First-principles data

Q: What does r2SCAN with HSE06 band edges give for Br on S's site in marcasite FeS2 in Pnnm?
A: The no. of unpaired electrons for defect charge +1 is 0.00, the no. of unpaired electrons for defect charge 0 is 1 and the no. of unpaired electrons for defect charge -1 is 0.00.

Q: What does hybrid DFT (HSE06) give for carbon on the phosphorus site in AuK5P2 in P6_3/mmc, #194?
A: The (1+/0) charge transition level above the VBM is 0.63 eV and the (1+/0) charge transition level below the CBM is 0.60 eV.

Task: estimate the hybrid DFT (HSE06) result for a random solid solution of InxSc1−xTaO4 (x = 0.65) in P2/c, #13.
Answer: theoretical E_gap with SO coupling 5.42 eV, theoretical lowest direct bandgap 5.72 eV and theoretical bandgap bowing coefficient b 0.69 eV

Q: What does hybrid DFT (HSE06) give for CrCl2 (110) in Pnnm, #58 (terminated by Cl over Cl and 2 Cr, from the bulk band edges)?
A: The valence band maximum below the vacuum level is 7.15 eV.

Q: What does r2SCAN with HSE06 band edges give for a hydrogen interstitial defect in WSc6O12 in R-3, #148?
A: The (1+/0) charge transition level above the VBM is 3.68 eV and the (1+/0) charge transition level below the CBM is 0.98 eV.

Task: estimate the r2SCAN+rVV10 with HSE06 band edges result for nitrogen on the selenium site in SiSeS in P2_1/c, #14 (at the allowed chemical potentials that minimize its formation energy) (remark: further charges may be stable).
Answer: energy of defect formation with the Fermi level at the gap centre 1.64 eV

Task: estimate the r2SCAN with HSE06 band edges result for promethium on the copper site in ZnCu2SiTeS3 in Cm, #8 (remark: further charges may be stable).
Answer: N_unpaired (excluding 4f, q = +2) 0.00, N_unpaired (excluding 4f, q = +1) 1 and N_unpaired (excluding 4f, q = 0) 0.00

Q: What does r2SCAN with HSE06 band edges give for an indium vacancy in InLaS3 in Pnma, #62 (remark: further charges may be stable)?
A: The (1+/1−) charge transition level above the VBM is 0.85 eV, the (1+/1−) charge transition level below the CBM is 0.94 eV, the (1−/3−) charge transition level above the VBM is 1.23 eV and the (1−/3−) charge transition level below the CBM is 0.56 eV.

Q: What does r2SCAN with HSE06 band edges give for fluorine on the oxygen site in VK3O3S in P2_1/m, #11 (Wyck. 2e, frac. coords [0.69, 0.25, 0.52])?
A: The (1+/0) charge transition level above the VBM is 2.24 eV and the (1+/0) charge transition level below the CBM is 2.10 eV.

Task: estimate the DFT (r2SCAN) result for the (20-1) surface of KCu2(SO4)2(OH)2 in C2/m (ending in O over SO and H).
Answer: E − E_VBM of occupied surface states 0.23 eV and average surface stress (f_xx + f_yy)/2 (positive in tension) -0.1 N/m

Q: What does r2SCAN+rVV10 give for PbCaBr4 in C2/m, #12?
A: The theoretical electronic band gap is 3.48 eV.

Task: estimate the hybrid DFT (HSE06) result for Sm(NH2SO3)3·H2O (001) in P-1, #2 (terminated by O (out of SO) over a half-occupied layer of O, H, S (out of SO) and N2HO, from the bulk band edges) (remark: 4f levels left out).
Answer: valence band maximum below the vacuum level 9.48 eV

Q: What does r2SCAN with HSE06 band edges give for cobalt on the magnesium site in ZnMg2P2 in P3m1, #156 (site 1a: 0 0 0) (remark: further charges may be stable)?
A: The (2+/0) charge transition level above the VBM is 0.11 eV, the (2+/0) charge transition level below the CBM is 1.54 eV, the (0/1−) charge transition level above the VBM is 1.12 eV and the (0/1−) charge transition level below the CBM is 0.53 eV.

Task: estimate the DFT (r2SCAN) result for a hydrogen interstitial defect in molybdenite (MoS2) in P6_3/mmc, #194.
Answer: (1+/0) charge transition level above the VBM 0.66 eV and (0/1−) charge transition level above the VBM 0.85 eV

Q: What does hybrid DFT (HSE06) give for CaSnAs2O8 (001) in C2/m, #12 (terminated by a half-occupied layer of Ca over O, from the bulk band edges)?
A: The conduction band minimum below the vacuum level is 2.18 eV.

Q: What does DFT (r2SCAN) give for the (10-10) surface of Nd3UO6Cl3 in P63/m (ending in Cl over Nd)?
A: The surface energy γ is 0.49 J m⁻².